Computed values

Formula	Case	Functional	Remark	Segregation energy from a substitutional site in bulk RuAl (negative if bound) [eV]
Si in place of Al at the Σ = 7 (321) symmetric tilt grain boundary (tilt axis [-111]) in CsCl-type RuAl	substitutional at the most compressed Al site, one solute per 1.00 nm²	r2SCAN meta-GGA	not checked against measurements	-0.24